First-principles data

tetragonal YSc2Au3 [P4/mmm, #123] by GGA-PBEsol -> basal-plane resistivity scaling figure of merit (ρ_0λ) 9.011 10⁻¹⁶ Ω m², ρλ product along [001] 19.43 10⁻¹⁶ Ω m², Voigt-Reuss-Hill Poisson ratio ν_VRH 0.340, longitudinal wave speed c_L in a polycrystal 3.891 km/s, transverse acoustic velocity v_T in polycrystalline form 1.914 km/s, Debye characteristic temperature from elastic data 235.8 K
rhombohedral ScTaC2 [R3m, #160] by GGA-PBEsol -> basal-plane resistivity scaling figure of merit (ρ_0λ) 36.57 10⁻¹⁶ Ω m², ρλ product along [001] 28.73 10⁻¹⁶ Ω m²
tetragonal TaIrCu2 [I4/mmm, #139] by r²SCAN -> basal-plane resistivity scaling figure of merit (ρ_0λ) 7.650 10⁻¹⁶ Ω m², ρλ product along [001] 33.84 10⁻¹⁶ Ω m²
trigonal CoAuIn3 [P3m1, #156] by GGA-PBEsol -> basal-plane resistivity scaling figure of merit (ρ_0λ) 15.93 10⁻¹⁶ Ω m², ρλ product along [001] 31.31 10⁻¹⁶ Ω m², Voigt-Reuss-Hill Poisson ratio ν_VRH 0.323, longitudinal wave speed c_L in a polycrystal 3.934 km/s, transverse acoustic velocity v_T in polycrystalline form 2.011 km/s, Debye characteristic temperature from elastic data 250.4 K
D022 TaNi3 [I4/mmm, #139] by GGA-PBEsol -> basal-plane resistivity scaling figure of merit (ρ_0λ) 12.12 10⁻¹⁶ Ω m², ρλ product along [001] 15.69 10⁻¹⁶ Ω m²
tetragonal WPt [P4/nmm, #129] by r²SCAN -> basal-plane resistivity scaling figure of merit (ρ_0λ) 7.455 10⁻¹⁶ Ω m², ρλ product along [001] 21.90 10⁻¹⁶ Ω m²
tetragonal TaAgPtNi [I-4m2, #119] by r²SCAN -> basal-plane resistivity scaling figure of merit (ρ_0λ) 9.229 10⁻¹⁶ Ω m², ρλ product along [001] 47.48 10⁻¹⁶ Ω m²
palladium, +0.8% uniaxial strain parallel to [111] by r²SCAN-L -> basal-plane resistivity scaling figure of merit (ρ_0λ) 4.424 10⁻¹⁶ Ω m², ρλ product along [001] 4.854 10⁻¹⁶ Ω m², E_strain -0.458 meV/atom, uniaxial normal stress (compression negative) 1.233 GPa